Crystal, Space group, Method, Net magnetic moment [μB/atom]
BaCdGa, P-6m2, r2SCAN+rVV10, 0.00
Li3UO4, I4/mmm, DFT (r2SCAN), 0.00
YbRu2Si2, I4/mmm, DFT (PBEsol), 0.00
xenotime YPO4, I41/amd, r2SCAN+D4, 0.00